Computed values

a-InGaZnO4 at a low density of 5.24 g/cm³, O atom (bonded to 2 In and 2 Zn; 3.43 Å from the defect) at interstitial H (charge +1; as a hydroxyl; nearest metals Zn at 2.6 Å, In at 2.6 Å, In at 2.7 Å, Zn at 2.9 Å and Zn at 3.1 Å) / r²SCAN (remark: not checked against measurements; a learned potential made the glass; without the cell's charged background, about 0.2 eV higher per unit of positive charge; with the core hole its sign may differ) / O 1s binding energy shift in the initial-state approximation, relative to the O mean in the pristine film: 0.43 eV / initial-state oxygen 1s core-electron binding energy minus that of the same atom without the defect: 0.47 eV